DFT results

Q: What does DFT-PBEsol give for the (0001) facet of hexagonal Mn3Sn [P6_3/mmc, No. 194] (4.2 Å film)?
A: The surface energy is 1.86 J/m2.

Q: What does PET-MAD-S 1.6 (machine-learned potential) give for the (110) facet of tetragonal W5As4 [I4/m, No. 87] (6.8 Å film)?
A: The surface energy is 1.26 J/m2.

Q: What does DFT (LDA) give for the (001) facet of tetragonal CdSe (cadmium selenide) [P4_2/mnm, No. 136] (6.5 Å film) (remark: doubtful: it includes the strain energy of another functional's geometry)?
A: The surface energy is 0.49 J/m2.

Q: What does DFT-HSE06 give for the (0001) surface of Pt2Te [P63/mmc] (4.3 Å film) (remark: doubtful: it includes the strain energy of another functional's geometry)?
A: The surface energy is 1.95 J/m2.

Task: estimate the PET-OMat-S (machine-learned potential) result for the (100) surface of Ti3MoC4 [I4/mmm] (10.7 Å film).
Answer: surface energy 1.36 J/m2

Task: estimate the HSE03+SOC result for the (010) surface of AuAsTe [Cm] (6.0 Å film) (remark: doubtful: it includes the strain energy of another functional's geometry).
Answer: surface energy 0.31 J/m2

Q: What does DFT-PBEsol give for the (101) facet of tetragonal Y5Au4Al [P4/mmm, No. 123] (3.5 Å film)?
A: The surface energy is 1.42 J/m2.

Task: estimate the DFT-r2SCAN result for the (110) facet of tetragonal TaCu [P4/nmm, No. 129] (7.9 Å film).
Answer: surface energy 2.35 J/m2

Task: estimate the DFT-r2SCAN result for the (11-20) facet of hexagonal CrMo2CN2 [P-6m2, No. 187] (7.0 Å film).
Answer: surface energy 2.71 J/m2

When V (bcc, Im-3m) is measured, the mean surface energy is 2.5 J/m².
Task: estimate the CHGNet 0.3.0 (machine-learned potential) result for the (001) facet of cubic V (vanadium) [Pm-3n, No. 223] (8.9 Å film).
Answer: surface energy 2.20 J/m2

Task: estimate the MACE-MPA-0 (machine-learned potential) result for the (10-10) facet of hexagonal zirconium monoxide [P-62m, No. 189] (7.6 Å film).
Answer: surface energy 0.89 J/m2

Task: estimate the PET-OMat-S (machine-learned potential) result for the (110) facet of tetragonal TiPt2Al [P4/mmm, No. 123] (8.0 Å film).
Answer: surface energy 1.67 J/m2

Q: What does MACE-MPA-0 (machine-learned potential) give for the (0001) facet of rhombohedral CaIrO3 (calcium iridate) [R-3, No. 148] (14.5 Å film)?
A: The surface energy is 0.65 J/m2.

Q: What does DFT-r2SCAN give for the (100) surface of La3Cu [Imm2] (9.0 Å film)?
A: The surface energy is 0.91 J/m2.

Q: What does MACE-MPA-0 (machine-learned potential) give for the (100) facet of orthorhombic Zn2AlNO2 [Cmc2_1, No. 36] (14.2 Å film)?
A: The surface energy is 0.82 J/m2.

Task: estimate the DFT-r2SCAN result for the (100) facet of tetragonal SrMgAgSn2 [I-4m2, No. 119] (6.9 Å film).
Answer: surface energy 0.85 J/m2

Task: estimate the DFT-PBEsol result for the (10-10) facet of rhombohedral Mg4AuZn3 [R-3m, No. 166] (4.0 Å film).
Answer: surface energy 1.00 J/m2

Q: What does PET-OMat-S (machine-learned potential) give for the (001) facet of tetragonal SrIr4In6 [I-42m, No. 121] (10.0 Å film)?
A: The surface energy is 1.13 J/m2.

Task: estimate the DFT-HSE06 result for the (110) surface of Ta3VW4 [P4/mmm] (11.2 Å film) (remark: doubtful: it includes the strain energy of another functional's geometry).
Answer: surface energy 3.16 J/m2

Q: What does DFT-PBEsol give for the (11-20) facet of hexagonal Nb4AuAlC2 [P-6m2, No. 187] (4.7 Å film)?
A: The surface energy is 2.66 J/m2.

Q: What does DFT-r2SCAN give for the (10-10) facet of hexagonal Zr2Co3Al [P6_3/mmc, No. 194] (13.1 Å film)?
A: The surface energy is 2.47 J/m2.

Q: What does HISS give for the (110) facet of tetragonal Ta5Fe [P4/mmm, No. 123] (9.0 Å film) (remark: doubtful: it includes the strain energy of another functional's geometry)?
A: The surface energy is 2.77 J/m2.

Task: estimate the PET-MAD-S 1.6 (machine-learned potential) result for the (001) facet of monoclinic Ag2CuIn4 [C2/m, No. 12] (10.8 Å film).
Answer: surface energy 0.71 J/m2

Task: estimate the DFT-HSE06 result for the (10-11) surface of CdCo2F6 [P-31m] (13.2 Å film).
Answer: surface energy 0.45 J/m2